compound  space group  case  functional  remark  result
amorphous multicomponent oxide with In, Ga and Zn cations in a mole ratio of 2:3:1  -  Ga atom (bonded to 4 O; 3.42 Å from the defect) at an O vacancy holding one H (charge -1; as H on metal; the missing O was bonded to 2 In, 1 Ga and 1 Zn; nearest metals In at 1.5 Å, In at 1.8 Å, In at 2.6 Å, In at 2.8 Å and Ga at 3.4 Å)  LAK on r2SCAN geometries  such values missed their lab check; a learned potential made the glass; metals trap two of the electrons, and in HSE06 such forms are almost never as stable as charge +1; the sign means little, as η is near 1  quadrupole coupling C_Q of ⁷¹Ga -14.7 MHz
bare Cu(111)  -  (cyclopentadienyl)tris(dimethylamido)hafnium adsorbed on a full inhibitor layer of trichloro(propyl)silane (bound by Si(nPr)Cl3 → SiC3H7Cl2* + Cl*; 2.0 per nm²), less one molecule per cell,, 1.48 nm² cell  transition-state theory on rev-vdW-DF2//r2SCAN+rVV10  not checked against measurements; the inhibitors move aside, over an unknown barrier; with estimated vibrations  Arrhenius activation energy of molecular desorption (250 °C) 1.19 eV; log10 of the rate constant of molecular desorption in s⁻¹ (150 °C) 4.9; log10 of the rate constant of molecular desorption in s⁻¹ (250 °C) 7.6; log10 of the rate constant of molecular desorption in s⁻¹ (350 °C) 9.5
wurtzite AlN  P63mc  P on Al's site, charge -3, spin 1/2, about C1 symmetry, nucleus: Al with 4 N at 1.85 to 1.90 Å, 4.67 Å from the atom with the most spin  PBEsol on HSE06 geometries  this charge is never the stable one  quadrupole coupling eQVzz/h of ²⁷Al -3.09 MHz; net spin on the atom (in its Voronoi cell) 0.007 electrons
model structure 2 for Si₃N₄ capped with SiO₂  -  N atom (bonded to 3 Si at 1.73 to 1.78 Å; 6.6 Å into the amorphous Si3N4 from the interface) in a stack  PBEsol ΔSCF on HSE06 geometries  atoms' shifts narrowly missed their lab check; one small model of the interface  core-level N 1s binding-energy shift (relative to the mean line inside the amorphous Si3N4) -0.27 eV; initial-state part of the N 1s shift (relative to the mean line inside the amorphous Si3N4) -0.26 eV; final-state (screening) part of the N 1s shift (relative to the mean line inside the amorphous Si3N4) -0.01 eV
elementary step SiClF₂* + * → SiF₂* + Cl* on Mo₃Si(110) with Si termination  -  -  rev-vdW-DF2  -  Si-Cl distance in the transition state (breaking bond) 3.23 Å; magnitude of the transition state's imaginary frequency (rigid slab) 38 cm-1; net Bader charge on the adsorbate in the transition state -0.72 e; zero-point correction to the forward barrier -0.02 eV
pristine α-Al₂O₃(0001)  -  C atom (in C3H8N; bonded to 2 H, N and C) of the adsorbed product of the step Hf(NEtMe)4 → Hf(NEtMe)3* + NEtMe*, areal coverage of 0.73 per square nanometer  PBEsol ΔSCF on r2SCAN+rVV10 geometries  not checked against measurements; the product may have lower forms  core-level C 1s binding-energy shift (relative to C bonded to 2 H, N and C in gaseous Hf(NEtMe)4) -1.27 eV
Hf₀.₂₅Zr₀.₇₅O₂ + 6.25 at.% Ce (cation basis), orthorhombic Pbca, antipolar  -  zero pressure, one Zr₂₃Hf₇Ce₂O₆₄ SQS  r2SCAN+rVV10  -  effective coordination number of O 3.4; mean bond length of O 2.152 Å
the reaction Al(CH3)3Cl* + TiCl3* → Al(CH3)2Cl* + Ti(CH3)Cl3* on Al-terminated γ-TiAl(110)  -  -  optB88-vdW//rev-vdW-DF2  the same calculation in rev-vdW-DF2 missed its lab check; the saddle is only one stage's, and another may be higher; DFT didn't follow the whole path  activation barrier from the separately adsorbed reactants 0.01 eV
N_O defect in a-In-Ga-Zn-O with a cation ratio of In:Ga:Zn = 2:2:1  -  O site originally coordinated by two Ga at 1.83 and 1.99 Å and one In at 2.14 Å  DD-PBE0  a learned potential made the glass; not checked against measurements, and a related check on crystals missed; a single hole may be bound too weakly; one site in one model  transition level below conduction band (+1/0) 1.75 eV; transition level below conduction band (0/-1) 0.98 eV; transition level above valence band (+1/0) 1.62 eV; transition level above valence band (0/-1) 2.40 eV
InGaZnO₄ (amorphous)  -  O atom (bonded to 2 In, 1 Ga and 1 Zn; 3.38 Å from the defect) at interstitial H (charge -1; as a hydroxyl; nearest metals Zn at 2.2 Å, Zn at 2.4 Å, In at 2.8 Å, Ga at 2.9 Å and Zn at 3.1 Å)  LAK on r2SCAN geometries  such values missed their lab check; a learned potential made the glass; metals trap two of the electrons, and in HSE06 such forms are almost never as stable as charge +1; includes a lasting rearrangement of the glass  quadrupole coupling C_Q of ¹⁷O 3.36 MHz
hydrogen segregated at the Rh(111)∥Ti(0001) coincidence interface  -  A = 1.00 nm² per solute, coincidence lattice of 16:13 surface meshes, azimuthal rotation 13.9°, Ti strained by 1.6% and 1.6%  r2SCAN  not checked against measurements; an idealized interface, with no sites tried inside the Ti  segregation energy from an interstitial site in bulk Rh (negative if bound) (most stable site) -1.03 eV
thin melt-quenched SiC film on fcc Ir(100)  -  layer with 44 atoms nm⁻², mean of 2 structures, cell cross-section 118 Å²  PBEsol+SOC + Boltzmann transport  the same calculation in r2SCAN missed its lab check; a learned potential made the layer  diffuseness 1 - p of electron scattering (share of drift momentum lost, 0 if specular) 0.730; added resistivity times thickness per surface of a thick film 5.61 μΩ cm nm
gas-phase reaction SiI3CH2CHCH2 → CH2CHCH2I + SiI2  -  -  ωB97M(2)//PBE0-D3(BJ)  not checked against measurements  reaction enthalpy at 298 K 265.8 kJ/mol
fcc aluminium  -  Ta–vacancy pair moving on the Al sublattice, path: the lowest for long-range travel  PBEsol  -  migration barrier 2.14 eV
e + MoSF₄ → S + MoF₄+ + 2e (dissociative ionization, gas phase)  -  -  ωB97M-V//ωB97X-D3(BJ)  not checked against measurements; unsure, as CCSD(T) disagrees  thermochemical threshold energy at 0 K 12.99 eV
SnO₂ (space group P42/mnm) with 3.12% of the Sn atoms replaced by Sb (8.6×10²⁰ cm⁻³)  -  periodic neutral impurities, r2SCAN lattice of the undoped host, spin-orbit coupling neglected  TASK on r2SCAN geometries  not checked against measurements  shift of the valence band edge on doping (aligned at the host's cores) -0.035 eV; spectral weight kept by the valence band edge 98 %; share of the valence band edge on Sb 0.0 %; shift of the conduction band edge on doping (aligned at the host's cores) -0.175 eV; spectral weight kept by the conduction band edge 97 %; share of the conduction band edge on Sb 5.1 %
wurtzite AlN co-doped with Mg (8.33% of cation sites) and Zr (8.33% of cation sites)  -  (0001) growth plane, +3% biaxial strain, disorder represented by a single quasi-random Al₄₀Mg₄Zr₄N₄₈ supercell  PBEsol  not checked against measurements  static permittivity perpendicular to c (at fixed strain) 9.68; static permittivity along c (at fixed strain) 13.60
2H-calcium digermanide  -  r2SCAN-relaxed structure  PBEsol + Boltzmann transport with a constant relaxation time  the same calculation in r2SCAN missed its lab check on Hall coefficients for a constant mean free path; the mean Hall coefficient's sign depends on the scattering that is assumed  ordinary weak-field Hall coefficient at 295 K (negative if electron-like) (field along a) 15.6 ×10⁻¹⁰ m³/C; ordinary weak-field Hall coefficient at 295 K (negative if electron-like) (field along c) -25.5 ×10⁻¹⁰ m³/C; ordinary weak-field Hall coefficient at 295 K (negative if electron-like) (averaged over directions) 1.92 ×10⁻¹⁰ m³/C
adlayer of NiCp on Ni-terminated δ-Ni2Si(100) (axes b < a < c)  -  1.57 nm² surface supercell  rev-vdW-DF2  -  work function (3.2 per nm²) 3.88 eV; mean Bader charge per adsorbate (3.2 per nm²) -0.27 e; work function (3.8 per nm²) 4.32 eV; mean Bader charge per adsorbate (3.8 per nm²) -0.28 e; work function (4.5 per nm²) 4.33 eV; mean Bader charge per adsorbate (4.5 per nm²) -0.23 e
H adsorbed on clean TiN(100), coverage 8.4 nm⁻²  -  removal of one surface atom as NH3(g), surface unit cell of 0.71 nm²  RPBE//r2SCAN+rVV10  not checked against measurements; a rebuilt layer, which a real surface needn't reach; an upper bound  removal energy (at the easiest site found, with any ligands taken from the surface) 0.87 eV
(20-21) twin boundary in WC-type WC  -  -  PBEsol + Landauer transport  the same calculation in r2SCAN missed its lab check on pure metals' clean boundaries  specific resistance 9.27 fΩ m²; mean electron reflection probability 74.0 %; Landauer conductance per area 0.07984 ×10¹⁵ S/m²
bixbyite diindium trioxide  Ia3̄, #206  C–C complex (CO–CO), charge +4, C1 symmetry, local vibrational mode: the 3rd highest of 6 found about its light atoms  HSE06 at r2SCAN's lattice  its lab check passed, but had no case like this; further local modes may be missing  harmonic wavenumber 1020 cm-1
dehydrated amorphous SiO₂ with 1.4 free OH groups per nm² and strained, exposed Si atoms  -  Si2H6 adsorbed, 1.45 nm² surface unit cell  transition-state theory on ωB97M-V//r2SCAN+rVV10  not checked against measurements; a lower, reacted state exists; one patch of a glass that a learned potential made; the slab has a lower form  Arrhenius activation energy of molecular desorption (250 °C) 0.46 eV; log10 of the rate constant of molecular desorption in s⁻¹ (150 °C) 10.1; log10 of the rate constant of molecular desorption in s⁻¹ (250 °C) 11.2; log10 of the rate constant of molecular desorption in s⁻¹ (350 °C) 11.9; log10 of the rate constant of molecular desorption in s⁻¹ (450 °C) 12.4
beryllium monoxide (BeO)  P6₃mc, #186  (0001) I1 intrinsic stacking fault, 3% compressive strain normal to the plane, including the work done against the constant normal stress  r2SCAN  not checked against measurements  fault energy 48.1 mJ/m²
ZrAl intermetallic  Cmcm, #63  exchange of a host Al atom with a neighboring Al vacancy, d = 3.37 Å, Δ(x, y, z) = (1, 0, 0) in fractional coordinates  RPBE  not checked against measurements; not relaxed in its magnetic state  energy barrier 1.92 eV
amorphous HfO₂ surface with an OH density of 6.7 nm⁻²  -  reaction AlMe2(OiPr) → AlMe(OiPr)* + Me* (AlMe2(OiPr) = isopropoxodimethylaluminium), 1.19 nm² surface unit cell  r2SCAN+rVV10  one patch of a glass that a learned potential made  Bader charge of the reacting Hf atom at the transition state 2.65 e; Bader charge of the reacting O atom at the transition state -1.43 e; Bader charge of the reacting Al atom at the transition state 2.52 e; Bader charge of the reacting C atom at the transition state -0.57 e
the gas-phase dissociation Zn(OEt)2⁺ → Zn(OEt)⁺ + OEt  -  -  ωB97M-V//ωB97X-D3(BJ)  not checked against measurements; a structure keeps a stray imaginary mode  dissociation energy at 0 K 2.53 eV
isolated Br atom on suspended monolayer h-BN with one B monovacancy  -  in the landing configuration  r2SCAN+rVV10  within the noise  harmonic wavenumber of the guest with the sheet held still (3rd highest mode) 72 cm-1
Cu2O(100) with 5.6 bridging OH per nm² (a model of copper's native oxide)  -  reaction O-H* + Ru(tmm)(CO)3 → O-Ru(CO)3(tmm·H)* (Ru(tmm)(CO)3 = tricarbonyl(trimethylenemethane)ruthenium) at a full inhibitor layer of acetylacetone (enol) (bound by Hacac + OH* → C5H7O2* + H2O; 2.8 per nm²), 1.43 nm² cell  HSE06-D3(BJ)//r2SCAN+rVV10  not checked against measurements  reaction energy (from the separated reactants to the adsorbed products) 2.25 eV
aqueous oxidation of the Si-H bond of Si(AsH2)(SiH3)(OH)-H (a cluster model of silicon with arsenic) by HO2⁻  -  1 M etchant, +3 explicit H2O, multi-step oxidation  LC-ωPBE-D3(BJ)/SMD//B3LYP-D4  this method missed its lab check; the change with temperature is unreliable  log10 of the Eyring rate per bond in s⁻¹ (80 °C, 1 mol/L of etchant) -2.1
SiH₂Br(ads) → SiH₂(ads) + Br(ads) on the Mo(321) surface  -  -  harmonic transition-state theory on rev-vdW-DF2  this method missed its lab check on barriers  log10 of the forward rate constant in s⁻¹ (200 °C) 11.1; log10 of the forward rate constant in s⁻¹ (300 °C) 11.3; log10 of the forward rate constant in s⁻¹ (400 °C) 11.5; log10 of the backward rate constant in s⁻¹ (300 °C, per site at unit coverages) -0.7
monoclinic gallium sesquioxide  -  substitutional Be impurity at the Ga site (BeGa), Ga tetrahedral site, q = -1, defect density 1e20 cm⁻³, without phonon–carrier scattering  HSE06 (partly with r2SCAN force constants) + T-matrix and Boltzmann transport  the same calculation in r2SCAN missed its lab check on dopants that give free carriers; the change in the bonds probably reaches beyond the atoms calculated; the longest shear waves are probably too slow  mean phonon-defect scattering rate from the mass change alone (1 THz) 0.056 ns⁻¹